Simulation summary

An O atom (bonded to 1 In, 1 Ga and 1 Zn; 2.85 Å from the defect) at an O vacancy holding one H (charge -1; as H on metal; the missing O was bonded to 1 In, 1 Ga and 1 Zn; nearest metals In at 1.7 Å, Zn at 1.8 Å, Ga at 2.3 Å, In at 3.7 Å and In at 4.2 Å) in amorphous InGaZnO4 of low density (4.75 g/cm³) was studied in HSE06 on r2SCAN geometries (remark: such values missed their lab check; a learned potential made the glass; metals trap two of the electrons, and in HSE06 such forms are almost never as stable as charge +1), where its ¹⁷O quadrupole coupling constant (C_Q) equals 4.15 MHz.